Calculations on CdHg3MgTe5 (cadmium mercury magnesium telluride) [R3m, No. 160] with HSE06 (remark: doubtful: it includes the strain energy of another functional's geometry) yield a formation energy from the elements of -0.49 eV/atom.